crystal & space group & case & functional & remark & result \\
\hline
Co$_{4}$FeMn$_{5}$(110) surface & P4/mmm & d$_{slab}$ = 7.9 Å & DFT-r2SCAN & - & mean distance to the nearest neighbour 2.437 Å; distance between the film's outermost nuclei 6.280 Å; shortest distance between two atoms 2.420 Å \\
IrTi$_{2}$ & I4/mmm & - & PET-OMat-S (machine-learned potential) & - & shear modulus (Hill average) 88.33 GPa; Young's modulus (Hill average) 226.4 GPa; elastic constant C11 255.7 GPa; elastic constant C12 145.7 GPa; elastic constant C13 125.8 GPa; elastic constant C33 251.2 GPa \\
Hg$_{2}$CrCs$_{2}$Br$_{4}$ & I4/mmm & Al substituting for Hg (Al$_{\mathrm{Hg}}$), 1/8 substitution & DFT-r2SCAN & - & net spin moment of the cell 17 μB; largest spin moment on one atom 3.904 μB \\
Ga$_{2}$Se$_{2}$Te & I4$_{1}$md & Sn substituting for Te (Sn$_{\mathrm{Te}}$), 1/8 substitution & PBEsol+D3 & doubtful: it includes the strain energy of another functional's geometry & substitution energy 1.34 eV \\
La2YPt4Ga3 & C222 & Al substituting for Ga (8-fold site), 1 in 9 & DFT-PBEsol & - & lattice constant a 6.013 Å; lattice constant b 6.083 Å; lattice constant c 11.16 Å; mean distance from the doped site to its 8 nearest neighbours 2.870 Å; change in volume per atom 0.355 % \\
Al$_{2}$Ni$_{3}$Sr & P6/mmm & Zn substituting for Al (Zn$_{\mathrm{Al}}$), 1/12 substitution & DFT-PBEsol & - & density of states within about 0.4 eV of the Fermi level 0.455 states/eV per atom \\
Si$_{2}$Te$_{2}$I & P-1 & - & PBEsol+D3(BJ) & doubtful: the cells may differ in a second way, such as a distortion that only some of them made, so their differences needn't come from the stated change & computed smallest direct gap 1.732 eV \\
NiCo$_{2}$Mo & Fmmm & - & DFT (LDA) & - & density of states within about 0.4 eV of the Fermi level 1.177 states/eV per atom \\
ZnNi$_{2}$V(110) surface & P4/mmm & d$_{slab}$ = 3.6 Å & DFT (LDA) & doubtful: it includes the strain energy of another functional's geometry & surface energy 2.54 J/m2 \\
PdRuYSi$_{2}$ & I-4m2 & Zn substituting for Si (Zn$_{\mathrm{Si}}$), 1/10 substitution & DFT-r2SCAN & - & substitution energy 1.23 eV \\
RbSc5Te4Se4 & Cm & - & DFT-HSE06 & doubtful: it includes the strain energy of another functional's geometry & energy of mixing from RbSc5Te8 and RbSc5Se8 in the C2/m structure 13.98 meV/atom \\
BaPdS2 & - & (110) film, about 11 Å thick, with Pb for the outermost Ba & DFT-HSE06 & - & ionization energy 5.49 eV \\